DFT results

* a C dangling bond (backed by three Si) near the interface of SiO2 on the polar faces of 4H-SiC, 0.8 Å into the 4H-SiC from interface 2, the C face, (000-1), of 4H-SiC against SiO2, total charge 0, reaction: C• + H2 → C-H + H: r2SCAN+rVV10 (remark: one path at one site in one model; the same calculation in HSE06 missed its lab check) forward barrier 0.65 eV, reverse barrier 0.45 eV, reaction energy (final less initial state) 0.20 eV
* a regular O atom near the interface of amorphous HfO2 on amorphous In2O3, 0.5 Å into the amorphous In2O3 from interface 2, total charge +1, reaction: O-H → H on another O, sought towards the channel's middle: hybrid DFT (HSE06) (remark: one path at one site in one model; not checked against measurements) forward barrier 0.41 eV
* nitrogen dangling bond with two Si back-bond neighbors near the interface between nitrided SiO<sub>2</sub> and Si(001), 1.9 Å into the amorphous SiO2 from interface 2, total charge -1, reaction: N-H + H in a bond of the channel → bare N + H2: HISS (remark: one path at one site in one model; the bonds that change differ from those named; not checked against measurements) forward barrier 1.33 eV, reverse barrier 0.21 eV, reaction energy (final less initial state) 1.11 eV
* regular arsenic-arsenic bond near the interface of Al<sub>2</sub>O<sub>3</sub> with the arsenic-terminated (001) face of GaAs, 1.0 Å into the GaAs from interface 1, the upper As-terminated (001) face of GaAs against Al2O3, total charge 0, reaction: As-As + H2 → As-H + H-As: r2SCAN+rVV10 (remark: one path at one site in one model; not checked against measurements) forward barrier 1.38 eV, reverse barrier 0.91 eV, reaction energy (final less initial state) 0.47 eV
* AsGaIn≡As• defect near the interface of Al<sub>2</sub>O<sub>3</sub> on As-ended In<sub>0.5</sub>Ga<sub>0.5</sub>As(001), 1.3 Å into the In0.5Ga0.5As from interface 1, the upper As-terminated (001) face of In0.5Ga0.5As against Al2O3, total charge 0, reaction: As• + HF → As-F + H: HISS (remark: one path at one site in one model; the dangling bond's spin starts on another atom; the released atom ends up bonded, not free; an end point may not be fully relaxed; may include a change elsewhere in the stack; more than one step, with one saddle converged; the path dips below its start; not checked against measurements) forward barrier 1.50 eV
* Si DB with Si_2O backbonding near the HfSiO<sub>4</sub>/Si(001) interface, 0.6 Å into the Si from interface 2, the lower (001) face of Si against HfSiO4, total charge +1, reaction: Si-H + H in a bond of the channel → bare Si + H2: DFT (r2SCAN) (remark: one path at one site in one model; the same calculation in HSE06 missed its lab check) forward barrier 1.49 eV, reverse barrier 0.76 eV, reaction energy (final less initial state) 0.73 eV
* a regular O atom near the interface of amorphous HfO2 on amorphous InGaZnO4, 2.8 Å into the amorphous InGaZnO4 from interface 2, total charge +1, reaction: O-H → H on another O, sought towards the channel's middle: hybrid DFT (HSE06) (remark: one path at one site in one model; not checked against measurements) forward barrier 0.52 eV, reverse barrier 0.18 eV, reaction energy (final less initial state) 0.33 eV
* missing O atom near the interface of amorphous Al<sub>2</sub>O<sub>3</sub> with amorphous In<sub>3</sub>GaZn<sub>2</sub>O<sub>8</sub>, 0.6 Å into the amorphous In3GaZn2O8 from interface 2, total charge 0, reaction: the O vacancy + H2 → 2 H on its cations: HISS (remark: one path at one site in one model; an end point may not be fully relaxed; not checked against measurements) forward barrier 0.69 eV
* an N dangling bond (backed by two Si) near the interface of Si3N4 on Si(001), 0.1 Å into the amorphous Si3N4 from interface 1, total charge +1, reaction: N-H → bare N + H in a nearby bond: HISS (remark: one path at one site in one model; a carrier stays in the bands, so the reacting atoms have another charge; not checked against measurements) forward barrier 2.76 eV, reverse barrier 0.95 eV, reaction energy (final less initial state) 1.81 eV
* defect-free O site near the all-amorphous interface of HfO<sub>2</sub> on InGaZn<sub>4</sub>O<sub>7</sub>, 5.5 Å into the amorphous HfO2 from interface 2, total charge +1, reaction: among the atoms of O-H, a step that breaks O-H, O-Hf, Hf-H and Hf-O and forms Ga-O, O-Hf, O-Hf, Hf-O, Hf-O, Hf-O and O-H: hybrid DFT (HSE06) (remark: one path at one site in one model; a more direct path may be much lower; an end point may not be fully relaxed; not checked against measurements) forward barrier 0.23 eV, reverse barrier 1.58 eV
* defect-free O site near the all-amorphous interface of Al<sub>2</sub>O<sub>3</sub> on InGaZnO<sub>4</sub>, 3.9 Å into the amorphous InGaZnO4 from interface 2, total charge +1, reaction: O-H → H on another O, sought towards the channel's middle: DFT (r2SCAN) (remark: one path at one site in one model; may include a change elsewhere in the stack; the reactants have a lower arrangement; not checked against measurements) forward barrier 0.17 eV
* defect-free O site near the all-amorphous interface of Al<sub>2</sub>O<sub>3</sub> on InGaZn<sub>4</sub>O<sub>7</sub>, 5.1 Å into the amorphous Al2O3 from interface 2, total charge +1, reaction: O-H → H on another O, sought towards the channel's middle: HISS (remark: one path at one site in one model; not checked against measurements) forward barrier 1.69 eV
* an N vacancy near the interface of Si3N4 on the polar faces of GaN, 3.4 Å into the amorphous Si3N4 from interface 1, the Ga face, (0001), of GaN against Si3N4, total charge +1, reaction: the N vacancy + H2 → 2 H on its cations: HISS (remark: one path at one site in one model; not checked against measurements) forward barrier 0.75 eV, reverse barrier 1.84 eV, reaction energy (final less initial state) -1.09 eV
* SiO2 on Si0.75Ge0.25(001) strained to Si, Si dangling bond (backed by two Si and one Ge, a centre of the Pb family) near the interface, 0.9 Å into the Si0.75Ge0.25 from interface 1, total charge 0, reaction: Si• + H2O → Si-OH + H: hybrid DFT (HSE06) (remark: one path at one site in one model; the released atom ends up bonded, not free; not checked against measurements) forward barrier 1.00 eV
* non-defect In-O bond near the interface of a-InGaZnO<sub>4</sub> covered by a-SiO<sub>2</sub>, 1.8 Å into the amorphous InGaZnO4 from interface 1, total charge 0, reaction: among the atoms of In-O + HF, a step that breaks In-O, In-O, Zn-O, Zn-F, Zn-O and O-H and forms In-O, In-F, Zn-O, Zn-O and O-H: HISS (remark: one path at one site in one model; a more direct path may be much lower; may include a change elsewhere in the stack; not checked against measurements) forward barrier 1.05 eV, reverse barrier 1.25 eV
* non-defect Zn-O bond near the interface of a-In<sub>3</sub>GaZn<sub>2</sub>O<sub>8</sub> covered by a-HfO<sub>2</sub>, 0.4 Å into the amorphous HfO2 from interface 2, total charge 0, reaction: Zn-O + H2 → Zn-H + H-O: HISS (remark: one path at one site in one model; the bonds that change differ from those named; not checked against measurements) forward barrier 1.07 eV, reverse barrier 1.00 eV, reaction energy (final less initial state) 0.07 eV
* Ge DB with Ge_2O backbonding near the GeO<sub>2</sub>/Ge(001) interface, 0.9 Å into the Ge from interface 1, total charge 0, reaction: Ge-H → H in one of that atom's back bonds: DFT (r2SCAN) (remark: one path at one site in one model; not checked against measurements) forward barrier 1.29 eV, reverse barrier 0.57 eV, reaction energy (final less initial state) 0.72 eV
* defect-free O site near the all-amorphous interface of HfO<sub>2</sub> on InGa<sub>3</sub>Zn<sub>2</sub>O<sub>8</sub>, 6.3 Å into the amorphous InGa3Zn2O8 from interface 2, total charge +1, reaction: O-H → H on another O, sought towards the channel's middle: hybrid DFT (HSE06) (remark: one path at one site in one model; the start is hardly a minimum; the reactants have a lower arrangement; not checked against measurements) forward barrier 0.01 eV
* near-interface N-Ga3 dangling bond for Al<sub>2</sub>O<sub>3</sub> on GaN(0001), 1.1 Å into the GaN from interface 2, the N face, (000-1), of GaN against Al2O3, total charge 0, reaction: N-H + H′2 → N-H′ + HH′: DFT (r2SCAN) (remark: one path at one site in one model; not checked against measurements) forward barrier 1.83 eV, reverse barrier 1.83 eV, reaction energy (final less initial state) 0.00 eV
* a Si dangling bond (backed by two Si and one O) near the interface of Al2O3 on Si(001), 0.6 Å into the Si from interface 1, the upper (001) face of Si against Al2O3, total charge 0, reaction: Si-H + H′2 → Si-H′ + HH′: DFT (r2SCAN) (remark: one path at one site in one model; the same calculation in HSE06 missed its lab check) forward barrier 2.09 eV, reverse barrier 2.09 eV, reaction energy (final less initial state) 0.00 eV
* trivalent Si center back-bonded to two N atoms and one O atom near the Si(001)/Si<sub>2</sub>N<sub>2</sub>O interface, 3.5 Å into the amorphous Si2N2O from interface 1, total charge +1, reaction: among the atoms of Si-H + H on an anion, a step that breaks O-H and forms H-H: hybrid DFT (HSE06) (remark: one path at one site in one model; a more direct path may be much lower; the H2 is bound to the site; not checked against measurements) forward barrier 0.67 eV
* Si(001)/Si<sub>4</sub>O<sub>5</sub>N<sub>2</sub> interface, Si dangling bond (backed by three Si, a centre of the Pb family) near the interface, 0.9 Å into the Si from interface 1, total charge 0, reaction: Si-H + H′2 → Si-H′ + HH′: DFT (r2SCAN) (remark: one path at one site in one model; the same calculation in HSE06 missed its lab check) forward barrier 2.04 eV, reverse barrier 1.94 eV, reaction energy (final less initial state) 0.11 eV
* near-interface Ga dangling bond backed by three N, Al<sub>2</sub>O<sub>3</sub> on Al<sub>0.25</sub>Ga<sub>0.75</sub>N(0001), 0.9 Å into the Al0.25Ga0.75N from interface 1, the Ga face, (0001), of Al0.25Ga0.75N against Al2O3, total charge 0, reaction: Ga-H + H′2 → Ga-H′ + HH′: RPBE (remark: one path at one site in one model; not checked against measurements) forward barrier 1.07 eV, reverse barrier 1.48 eV, reaction energy (final less initial state) -0.40 eV
* silicon dangling bond with two Si neighbors and one O neighbor, near the interface of a Hf<sub>0.5</sub>Zr<sub>0.5</sub>O<sub>2</sub>/SiO<sub>2</sub> bilayer on Si(001), 0.6 Å into the Si from interface 1, the upper (001) face of Si against SiO2, total charge 0, reaction: Si• + H2 → Si-H + H: HISS (remark: one path at one site in one model; the released atom ends up bonded, not free; the same calculation in HSE06 missed its lab check) forward barrier 1.01 eV, reverse barrier 0.86 eV, reaction energy (final less initial state) 0.16 eV